Calculated properties

At the r2SCAN molecular dynamics level, one impact of a neutral 25 eV Ar atom on hydroxylated monoclinic HfO2(-111), with 2.3 terminal OH and 2.3 bridging OH per nm², after 3.1 exchanges per nm² of OH for Cl (incident along the normal, aimed at a point 0.1 Å from the highest Hf atom, on a line that passes 1.87 Å from O at the top and 0.10 Å from Hf 1.0 Å below the top, slab at 0 K) (remark: one trajectory, not a mean) shows a greatest depth of the Ar (below the host's highest atom, negative above it) of -0.54 Å, a closest approach of the projectile to any Cl atom of 2.50 Å, a closest approach of the projectile to any H atom of 2.28 Å, a closest approach of the projectile to any Hf atom of 1.58 Å and a closest approach of the projectile to any O atom of 2.09 Å.